Calculated properties

Task: estimate the r2SCAN result for tetragonal Y<sub>2</sub>Ir<sub>5</sub>AlB<sub>2</sub> [P4/mbm].
Answer: unscreened intraband plasma energy 2.17 eV, minimum Drude plasma frequency over polarization directions 1.77 eV, lowest volume plasmon energy E<sub>p</sub> 19.83 eV, solar absorptance at zero transmittance 50 %, daylight transmission at 10 nm thickness 22 % and width of the hyperbolic frequency range 0.26 eV

Q: What does r2SCAN+rVV10 shifted to the HSE06 gap give for Ra2NpS6 [P42/nmc]?
A: The static refractive index n(0) is 2.41, the high-frequency dielectric constant is 5.81, the refractive index at 589 nm is 2.75, the Δn (long-wavelength limit) is 0.122, the Δn(589 nm) is 0.257 and the photon energy hν at the 1 per micron onset of direct absorption is 2.21 eV.